First-principles data

| crystal | method | remark | result |
|---|---|---|---|
| a-Ta2O5-MgO (molar ratio 37.9:62.1) | r²SCAN with HSE06's shift | a learned potential made the glass | calculated Tauc gap 4.86 eV; refractive index at 633 nm 1.984 |
| a-GeO2-BaO (molar ratio 84:16) | r²SCAN with HSE06's shift | a learned potential made the glass | calculated Tauc gap 4.56 eV; refractive index at 633 nm 1.733 |
| amorphous Hf56Y44 oxide | r²SCAN with HSE06's shift | a learned potential made the glass | calculated Tauc gap 5.50 eV; refractive index at 633 nm 2.044 |
| a-SiO2-Al2O3-ZnO (molar ratio 83.6:5.8:10.6) | r²SCAN with HSE06's shift | a learned potential made the glass | calculated Tauc gap 5.75 eV; refractive index at 633 nm 1.506 |
| a-SiO2-Al2O3-TiO2 (molar ratio 64.4:13:22.6) | r²SCAN with HSE06's shift | a learned potential made the glass | calculated Tauc gap 4.56 eV; refractive index at 633 nm 1.649 |
| amorphous Si52Ca48 oxynitride with 10% N | r²SCAN with HSE06's shift | a learned potential made the glass | calculated Tauc gap 5.84 eV; refractive index at 633 nm 1.694 |
| a-Ge40Te36Si13Se11 | r²SCAN with HSE06's shift | a learned potential made the glass; this method failed a lab check: Tauc gap, between like materials | calculated Tauc gap 0.630 eV |
| a-Te62Sb22Si16 | r²SCAN with HSE06's shift | a learned potential made the glass; this method failed a lab check: Tauc gap, between like materials | calculated Tauc gap 0.932 eV |